DFT results

zinc blende boron nitride (F-43m, cubic), diffusion of the In(B)-V(B) complex, charge state -3 / r2SCAN / E_m (3D) 3.45 eV / highest transition-state energy among solute hops 0.07 eV
4H-silicon carbide, diffusion of the N(C)-V(C) complex, charge state +2, unpaired electrons: 1 / RPA+ on HSE06's orbitals (remark: The program warned of lost_moment; this method missed its lab check) / migration energy within the (0 0 1) plane 4.36 eV